Experimentally, ThSi2 (P6/mmm) has a band gap of 0 eV (β, a metal, no gap). With HSE06, we obtain for thorium disilicide (ThSi2) (No. 191) a theoretical band gap of 0.00 eV.